First-principles data

amorphous In-Ga-Zn-O (In:Ga:Zn = 1:1:2), O atom (of those within 4 Å) whose 1s level changes most at interstitial H (charge -1) by r2SCAN ΔSCF (remark: not checked against measurements; a learned potential made the glass; some sites include a lasting rearrangement of the glass; most sites probably have a lower form) → site-to-site variation (1σ) in the O 1s core-level shift across 33 sites 0.38 eV
amorphous InGaO_x (In/Ga = 1/5), hydroxyl's O at an O vacancy holding two H (charge +2) by LAK ΔSCF on r2SCAN geometries (remark: a learned potential made the glass; some sites include a lasting rearrangement of the glass) → site-to-site variation (1σ) in the O 1s core-level shift across 9 sites 0.46 eV
amorphous In-Ga-Zn-O (In:Ga:Zn = 1:2:1), hydroxyl's O at interstitial H (charge +1) by LAK ΔSCF on r2SCAN geometries (remark: a learned potential made the glass; some sites include a lasting rearrangement of the glass) → site-to-site variation (1σ) in the O 1s core-level shift across 32 sites 0.43 eV